| Formula | Space group | System | Functional | Result |
|---|---|---|---|---|
| BaSrAs2 | P-6m2 | on the lattice of BaCaAs2 | vdW-DF3-opt1 | DOS within ~0.2 eV of E_F 0.121 states/eV per atom |
| CoGaS | Pmn21 | constrained to the IrGaS lattice | r²SCAN | DOS within ~0.2 eV of E_F 0.484 states/eV per atom |
| CaYCuAg | F-43m | constrained to the CaYAuAg lattice | OFR2 | DOS within ~0.2 eV of E_F 0.735 states/eV per atom; avg. Fermi velocity v_F 5.327 10⁵ m/s |
| Au3Cu5 | Cmmm | - | r2SCAN+SOC | DOS within ~0.2 eV of E_F 0.286 states/eV per atom |